First-principles data

At the SevenNet-l3i5 (machine-learned potential) level, AgLiHgSiTe4 in I-4 shows a volume of 31.8 Å³ per atom. At the mBEEF level, YNbN2 in P6_3/mmc, hexagonal (under biaxial strain of +1.5% in the (0001) plane) shows a volume of 12.4 Å³ per atom. According to vdW-DF3-opt2, Al3SeS in P2/m, monoclinic has a volume of 20.3 Å³ per atom. According to LDA, SrTlSCl in R3m, rhombohedral has a volume of 28.4 Å³ per atom.